r²SCAN+rVV10 run on Al2BiSe4 in P4/nnc, no. 126, T/K = 300 finished: 50% quantile of the κL-weighted phonon frequency distribution for a 100 nm grain size = 43 cm^-1, 90% quantile of the κL-weighted phonon frequency distribution for a 100 nm grain size = 168 cm^-1
r²SCAN+rVV10 and r²SCAN run on CuRb2S4Ta in Fddd, no. 70 finished: electron polaron coupling constant α = 5.44, e⁻ polaron binding energy = 101 meV, mean LO phonon frequency ωLO = 18 meV